Simulation summary

* free-standing Hf<sub>0.5</sub>Zr<sub>0.5</sub>O<sub>2</sub> slab (parent phase: tetragonal P42/nmc, orientation: (100), cation layers: 12), Miller indices referred to a 3.6 × 3.6 × 5.2 Å cell, alternating Hf and Zr planes, clean surface: r²SCAN+rVV10 (remark: this method missed its lab check; it may have no barrier to the lower form; only metastable) Δd_7,8/d<sub>bulk</sub> (cation layers counted from the higher-vacuum-level face) -9.6 %, Δd_8,9/d<sub>bulk</sub> (cation layers counted from the higher-vacuum-level face) 16.4 %, Δd_9,10/d<sub>bulk</sub> (cation layers counted from the higher-vacuum-level face) -19.4 %, Δd_10,11/d<sub>bulk</sub> (cation layers counted from the higher-vacuum-level face) 33.9 %, Δd_11,12/d<sub>bulk</sub> (cation layers counted from the higher-vacuum-level face) -33.3 %
* a free-standing (011) film of 8 cation layers cut from polar orthorhombic (Pca21) ZrO2, polar axis c, with 1 × (O replaced by N on the positive face and H⁺ added on the negative face) per 38 Å² cell: r²SCAN+rVV10 (remark: not checked against measurements) cation interlayer relaxation Δd_7,8 vs. bulk (counted from the P+ surface) -9.8 %
* free-standing HfO<sub>2</sub> slab (parent phase: tetragonal P42/nmc, orientation: (100), cation layers: 8), reference cell for hkl: 3.6 × 3.6 × 5.2 Å, adsorbate loading per face: 3 NH<sub>3</sub> per 37 Å²: r²SCAN+rVV10 (remark: not checked against measurements; some molecules are loosely bound and turn easily; sensitive to the arrangement of H) Δd_7,8/d<sub>bulk</sub> (cation layers counted from the higher-vacuum-level face) -15.7 %